{"formula": "TiN(111), with a full layer of NH in the places of the next N", "case": "reaction N-H* + MoO2Cl2 → N-MoO2Cl* + HCl (first ligand exchange), 0.93 nm² cell", "xc": "RPBE//r2SCAN+rVV10", "remark": "not checked against measurements; other bonds change too", "reaction energy excluding product desorption (separated reactants to adsorbed products) [eV]": 0.14}
{"formula": "surface reaction CH3N(CH2)CH2C(CH2)O(ads) + O(ads) → CH2N(CH2)CH2C(CH2)O(ads) + OH(ads) on Cu(111)", "xc": "rev-vdW-DF2", "remark": "not checked against measurements", "surface reaction energy ΔE, each adsorbate in its own cell [eV]": 0.10}
{"formula": "amorphous Al2O3 with 7.2 OH per nm²", "case": "reaction [C4H9O3P]H* + HfCl4 → [C4H9O3P]HfCl3* + HCl at a full inhibitor layer of butylphosphonic acid (bound by BuPO3H2 + OH* → PC4H10O3* + H2O; 5.4 per nm²), less one molecule per cell,, 1.11 nm² cell", "xc": "r2SCAN+rVV10", "remark": "not checked against measurements; a chelated product may be lower; one patch of a glass that a learned potential made; the reference layer relaxed to a lower form; the slab has a lower form", "adsorbed-product state energy with respect to the isolated reactants [eV]": -0.32, "reaction energy to the fully separated products, referenced to the separated reactants [eV]": -0.16}
{"formula": "breakdown of Rh(CH3)(PF3)2 already adsorbed on rhodium (111) into Rh(PF3)2* and CH3*", "xc": "optB88-vdW//rev-vdW-DF2", "remark": "this method puts whole depositions too far uphill", "surface reaction energy ΔE, each adsorbate in its own cell [eV]": 0.03}